Calculated properties

Task: estimate the r2SCAN molecular dynamics result for the recoil ejection of SiF from the surface of HF-treated Si(111) (starting termination of one H per top Si, uptake of 0.9 HF per nm²) (kick along the outward normal to the group SiF as a whole, which has 3 Si-Si bonds to the surface and whose Si lies 1.63 Å below the highest atom, 1.15 nm² cell at 0 K, one trajectory after a recoil of 9.024 eV).
Answer: upward displacement of the SiF after 8.76 fs 0.53 Å, upward displacement of the SiF after 17.76 fs 1.02 Å, upward displacement of the SiF after 29.76 fs 1.56 Å, upward displacement of the SiF after 43.26 fs 2.01 Å, upward displacement of the SiF after 62.76 fs 2.51 Å and upward displacement of the SiF after 88.26 fs 3.02 Å